crystal & space group & theory & result \\
\hline
YMnSi & P4/nmm, #129 & r²SCAN & max. atomic moment 3.59 μ_B; saturation magnetisation μ_0M_s 0.00 T; magnitude of the spin polarization at the Fermi level 0.00 %; energy of the lowest non-ferromagnetic order relative to the ferromagnetic state -164 meV per magnetic atom \\
LuNi5 & P6/mmm & r²SCAN & magnetic moment per atom 0.33 μB/atom \\